DFT results

A N–Al defect pair (N_O–Al_Sn) in rutile SnO2 (P42/mnm, #136) (charge -1, spin 1/2, about C2v symmetry, nucleus: Sn with 5 O at 2.07 to 2.09 Å and 1 N at 2.11 Å, 2.11 Å from the atom with the most spin, mean of 2 alike) was studied in r2SCAN on HSE06 geometries (remark: the isotropic part lacks core polarization), where its a_iso(¹¹⁹Sn) equals 512 MHz and its anisotropic part (A∥ − a)/2 of the ¹¹⁹Sn hyperfine interaction equals 12.1 MHz.